| formula | case | functional | ρ_calc [g cm⁻³] | ⟨d_NN⟩ [angstrom] | shortest Zr–X distance (X in the first shell) [angstrom] | first-shell Zr bond distance (max.) [angstrom] | average strain perpendicular to the loading direction [%] | observed |
|---|---|---|---|---|---|---|---|---|
| B2 ZrCu | [110] axis strained uniaxially by +1% | r2SCAN | 7.441 | 2.813 | 2.813 | 2.828 | -0.413 | unstrained ZrCu (amorphous, metallic glass): density 7.33 g/cm³ |